At the r²SCAN+U+rVV10 level, Rb7Mn2I11 (No. 146) shows a volume of 46.2 Å³ per atom.

At the r²SCAN+U level, CaNiMoO6 (No. 2) shows an energy of formation of -1.98 eV per atom.

At the HSE06 level, Mn3SiO8 (No. 12) shows a theoretical band gap of 2.39 eV.

At the an optimally tuned hybrid (PBE-based) level, Sr3PbTe4 (No. 221) shows a tuned share of exact exchange at short range of 33.8 % and a spread of the Wannier function that it's tuned on of 4.77 Å².

According to r²SCAN+rVV10, Sc4Se5 (No. 15) has a theoretical band gap of 0.00 eV.

According to DFT (HSE06), Sc2MoN3 (No. 21) (start: HSE06) has a band gap of the HSE06 run from which G0W0 starts of 1.14 eV.

At the r²SCAN level, Zr3Fe2CoO (No. 227) shows an energy of formation of -0.95 eV per atom.

At the r²SCAN level, Cu3InO6 (No. 148) shows a net moment of 0.00 μB per atom.

According to r²SCAN+U, MnFe6(PO4)8 (No. 6) has a volume of 11.5 Å³ per atom.

According to r²SCAN, Hf2GeO2 (No. 166) has a net moment of 0.00 μB per atom.

At the r²SCAN level, Ca3SiSe5 (No. 62) shows a theoretical least direct gap of 2.81 eV.

At the r²SCAN level, the (10-17) face of Ba2Si(BF4)2F6 (No. 146) shows a surface energy of 0.32 J/m².

At the r²SCAN+rVV10 level, Mn2GeSe5 (No. 166) shows a density of 5.62 g/cm³, an energy above competing phases of 36 meV/atom, a cohesive energy of 3.63 eV/atom and a states at Fermi level of 0.26 per eV per atom.

At the r²SCAN level, Ti2CoB6 (No. 51) shows a shear modulus of 192 GPa and a Young's modulus of 463 GPa.

At the r²SCAN+U level, HfV2O5 (No. 14) shows a largest atomic moment of 1.49 μB, a magnetisation of 0.00 T and a lead of parallel spins over the best other order of -9 meV per magnetic atom.

According to r²SCAN, BaGa3SbO5 (No. 5) has an energy of formation of -2.03 eV per atom.